Simulation summary

* CoAlGe (P4/nmm), +1% biaxial strain in the (110) plane: r²SCAN strain component in the direction normal to (110) -0.640 %
* Cu₄ZrS₄ (#121), (110) biaxial strain, ε = -1.6%: r²SCAN strain component in the direction normal to (110) 1.274 %
* chalcopyrite CuAlS2 (I-42d), -3% biaxial strain in the (110) plane: HSE06 strain component in the direction normal to (110) 2.530 %
* LaCu2Zn2 (I4/mmm), +1% biaxial strain in the (110) plane: r²SCAN strain component in the direction normal to (110) -1.694 %
* V₂Mn (#139), (110) biaxial strain, ε = -0.5%: r²SCAN strain component in the direction normal to (110) 0.459 %
* FeIr₃ (#123), (110) biaxial strain, ε = +1.2%: PBEsol strain component in the direction normal to (110) -0.601 %
* PtS (platinum(II) sulfide) (#131), (110) biaxial strain, ε = -2.4%: HSE06 strain component in the direction normal to (110) 3.945 %
* Zr₂SiGeO₈ (#119), (110) biaxial strain, ε = +2%: r²SCAN strain component in the direction normal to (110) -2.399 %
* Ta₂Co (#140), (110) biaxial strain, ε = -1%: r²SCAN strain component in the direction normal to (110) 1.118 %
* Ba3Lu2O7 (I4/mmm), -1% biaxial strain in the (110) plane: r²SCAN strain component in the direction normal to (110) 0.769 %
* AlB₂N₃ (#119), (110) biaxial strain, ε = +1.5%: r²SCAN strain component in the direction normal to (110) -1.109 %
* Sn₃GeO₈ (#115), (110) biaxial strain, ε = -1%: r²SCAN strain component in the direction normal to (110) 1.131 %
* MnCo₂Ga₃ (#123), (110) biaxial strain, ε = -3.6%: r²SCAN strain component in the direction normal to (110) 2.550 %
* Zr₃Sc₃Ru₂Pd₄ (#139), (110) biaxial strain, ε = -0.8%: r²SCAN strain component in the direction normal to (110) 0.662 %
* Ca₁₀CuAg (#139), (110) biaxial strain, ε = -2.4%: r²SCAN strain component in the direction normal to (110) 1.420 %
* RuO₂ (ruthenium dioxide) (#136), (110) biaxial strain, ε = +1.5%: r²SCAN strain component in the direction normal to (110) -0.712 %
* Mg₃Pt₂Au (#123), (110) biaxial strain, ε = -1.5%: r²SCAN strain component in the direction normal to (110) 1.346 %
* ScGa₂AlN₄ (#115), (110) biaxial strain, ε = -2%: r²SCAN strain component in the direction normal to (110) 2.285 %
* L10 NbIr, (110) biaxial strain, ε = -1.6%: r²SCAN strain component in the direction normal to (110) 2.185 %
* La₆MnZnN₂ (#139), (110) biaxial strain, ε = -1.2%: PBEsol strain component in the direction normal to (110) 1.005 %
* BaVNiP₂ (#119), (110) biaxial strain, ε = -0.8%: PBEsol strain component in the direction normal to (110) 0.458 %
* Mn3FeNi2 (P4/mmm), -1.5% biaxial strain in the (110) plane: r²SCAN strain component in the direction normal to (110) 2.858 %
* Bi₂O₂Te (bismuth oxytelluride) (#139), (110) biaxial strain, ε = +0.8%: r²SCAN strain component in the direction normal to (110) -0.470 %
* Ba2IrO4 (I4/mmm), +1% biaxial strain in the (110) plane: r²SCAN strain component in the direction normal to (110) -0.733 %